Simulation summary

crystal & case & theory & remark & log_10 K (25 °C) \\
\hline
the aqueous equilibrium [MoO4]²⁻ + C6H6O3 ⇌ [MoO3(C6H5O3)(OH)]²⁻ & ligand, in any protonation state: maltolate & r2SCAN-D4/SMD//B3LYP-D4 with 12 explicit outer waters & not checked against measurements, and ωB97M-V/SMD's mean absolute error on binding constants is 2.5 log units & 0.3 \\
ligand-exchange equilibrium [Ge(C2H3O2)(OH)4]⁻ + C2H4O2 ⇌ [Ge(C2H3O2)2(OH)3]⁻ + H2O in water & ligand, in any protonation state: acetate & ωB97M-V/SMD//B3LYP-D4 with 12 explicit outer waters plus a DLPNO-CCSD(T) correction found without them & not checked against measurements, and ωB97M-V/SMD's mean absolute error on binding constants is 2.5 log units & 0.9 \\
the aqueous equilibrium [MoO(OH)3(H2O)] + C2H5NO2 ⇌ [MoO(C2H4NO2)(OH)2(H2O)] + H2O & ligand, in any protonation state: glycinate & ωB97M-V/C-PCM//B3LYP-D4 with no outer waters & not checked against measurements, and ωB97M-V/SMD's mean absolute error on binding constants is 9.3 log units & 6.3 \\
aqueous speciation reaction [ReO3(OH)(H2O)] + C2H5NO2 = [ReO3(C2H4NO2)(H2O)] + H2O & ligand, in any protonation state: glycinate & ωB97M-V/SMD//B3LYP-D4 with 12 explicit outer waters plus a DLPNO-CCSD(T) correction found without them & not checked against measurements, and ωB97M-V/SMD's mean absolute error on binding constants is 2.5 log units; a species may have a lower form & 4.4 \\